When AgSbS2 in Pnma is calculated with MPB, on r2SCAN with the gap of HSE06, the short-wavelength limit of anomalous group-velocity dispersion in a waveguide is 747 nm. We ran MPB, on r2SCAN with the gap of HSE06 on SrSi4O9 in P321 and found that its short-wavelength limit of anomalous group-velocity dispersion in a waveguide is 560 nm.